Simulation summary

Formula; Space group; Theory; Remark; Elastic constant C11 [GPa]; Elastic constant C12 [GPa]; Elastic constant C44 [GPa]
PdPtCuGa; F-43m; r²SCAN; elastically unstable; 148; 216; 87.9